crystal, symmetry, system, method, lowest ω_opt(Γ) (< 0 if imaginary) [cm^-1]
hexagonal graphite (carbon), -, (0001) plane strained biaxially by -0.8%, rev-vdW-DF2, 47.23
purple plague (gold dialuminide), -, "[001] axis strained by +1.5%, remaining dimensions unchanged", DFT (PBEsol), 221.3
HgMgSe2, P3m1, -, DFT (r2SCAN), 34.02
cadmoselite (cadmium(II) selenide), -, (0001) plane strained biaxially by +1.6%, DFT (LDA), 34.52
NbS2, -, sheet, DFT (PBE), 218.3
Ga1 In1 Na2, F-43m, -, SevenNet-l3i5 (machine-learned potential), 89.06
TaNbSi4, P2, -, MACE-MPA-0 (machine-learned potential), 123.4
C15 ZrMo2, -, (001) plane strained biaxially by -0.8%, PET-OMat-S (machine-learned potential), 164.1
cubic indium mononitride, -, (001) plane strained biaxially by -1.6%, DFT (PBE), 438.1
Cu2 Mn3 O5, R-3m, -, MACE-MPA-0 (machine-learned potential), -106.9
cubic barium metatitanate, -, uniaxially strained by -1.6% along [110], rigid-ion Morse (force field), 189.8
Co8 Ta1 Ti2 W1, R3m, -, EAM (force field), 58.25